DFT results

Within r2SCAN+rVV10, Rb2NpCl2F4 [C2/m] is found to have a net magnetic moment μ of 0.33 μB/atom.
Within r²SCAN, PdNiHf2 [No. 12] is found to have a ⟨V_Bader⟩(Hf) of 14.3 Å^3, a ⟨V_Bader⟩(Ni) of 18.1 Å^3 and a ⟨V_Bader⟩(Pd) of 22.3 Å^3.
RbBiClF3 [C2/m] was studied in r²SCAN, where its Rb 4p orbital occupancy per atom equals 6.0, its normalized first moment of the occupied Rb 4p projected density of states about the VBM equals -8.03 eV, its Bi 6s orbital occupancy per atom equals 1.8, its normalized first moment of the occupied Bi 6s projected density of states about the VBM equals -7.67 eV, its Bi 6p orbital occupancy per atom equals 1.1 and its normalized first moment of the occupied Bi 6p projected density of states about the VBM equals -3.48 eV.
Ag2TeBr6 [No. 148] was studied in r2SCAN+rVV10, where its m_h (∥ ab) equals 2.3 m_0 and its hole effective mass along the c axis equals 3.5 m_0.
CuIr3La2Sb4 [No. 115] was studied in r²SCAN, where its ⟨V_Bader⟩(La) equals 22.4 Å^3, its ⟨V_Bader⟩(Ir) equals 24.3 Å^3, its ⟨V_Bader⟩(Cu) equals 15.4 Å^3 and its ⟨V_Bader⟩(Sb) equals 21.7 Å^3.
PuRbP2S7 [No. 14] was studied in r2SCAN shifted to the HSE06 gap, where its static index of refraction (electronic only) equals 2.07, its optical dielectric constant equals 4.27, its 589 nm refractive index equals 2.12, its optical anisotropy Δn in the long-wavelength limit equals 0.079, its birefringence at a wavelength of 589 nm equals 0.092 and its Abbe's number equals 26.
Within r²SCAN, Sr5B3O9F [No. 62] is found to have an energy above the convex hull of 3 meV atom⁻¹, an atomisation energy per atom of 6.19 eV atom⁻¹ and a calculated density of 4.21 g cm⁻³.
NbUSrO6 [No. 163] was studied in r2SCAN+U, where its NN Nb–O separation equals 2.00 angstrom, its NN U–O separation equals 2.15 angstrom and its NN Sr–O separation equals 2.57 angstrom.
Within r²SCAN, BiSn2Ag2 [No. 127] is found to have a real dielectric function ε_1(633 nm) of -28 and an ε″(633 nm) of 25.
Within r2SCAN+U, V2BaF7 [No. 14] is found to have a hole effective mass at 5° from the a axis of 9.0 m_0, a hole effective mass along the b axis of 27 m_0 and an effective mass of holes at 5° to the ab-plane normal of 31 m_0.
Within r²SCAN, MnAuAl [P4/mmm] is found to have an interband part of Im ε(ω) at a photon energy of 0.5 eV of 66, an interband part of Im ε(ω) at a photon energy of 0.75 eV of 49, an interband part of Im ε(ω) at a photon energy of 1 eV of 33, an interband part of Im ε(ω) at a photon energy of 1.25 eV of 22, an interband part of Im ε(ω) at a photon energy of 1.5 eV of 19 and an interband part of Im ε(ω) at a photon energy of 2 eV of 17.
Within r2SCAN+U, Ta2TiRa3O9 [No. 2] is found to have a formation energy from the elements of -3.25 eV atom⁻¹.
Pd4CaSr2As3 [No. 115] was studied in r²SCAN, where its interband part of Im ε(ω) at a photon energy of 0.5 eV equals 43, its interband part of Im ε(ω) at a photon energy of 0.75 eV equals 22, its interband part of Im ε(ω) at a photon energy of 1 eV equals 17, its interband part of Im ε(ω) at a photon energy of 1.25 eV equals 11, its interband part of Im ε(ω) at a photon energy of 1.5 eV equals 13 and its interband part of Im ε(ω) at a photon energy of 2 eV equals 9.6.
NiLi4SbO6 [No. 5] was studied in HSE, where its computed energy band gap equals 2.28 eV.
Within r²SCAN, Al2GeO5 [Cmcm] is found to have an Al 3p orbital occupancy per atom of 0.7, a normalized first moment of the occupied Al 3p projected density of states about the VBM of -3.54 eV, a Ge 4s orbital occupancy per atom of 0.6, a normalized first moment of the occupied Ge 4s projected density of states about the VBM of -7.54 eV, a Ge 4p orbital occupancy per atom of 1.0 and a normalized first moment of the occupied Ge 4p projected density of states about the VBM of -4.41 eV.
In2NaRbBr4 [No. 10] was studied in r2SCAN + spin-orbit coupling, where its valence-band spin splitting equals 0.00 meV, its valence-band spin-splitting coefficient α equals 0.00 eV Å, its magnitude of the conduction-band spin splitting equals 0.00 meV and its SOC-induced spin-splitting parameter α (conduction band) equals 0.00 eV Å.